First-principles data

Q: What does r2SCAN give for GaNiAg₂F₈ (Cmmm)?
A: The formation energy is -2.03 eV per atom.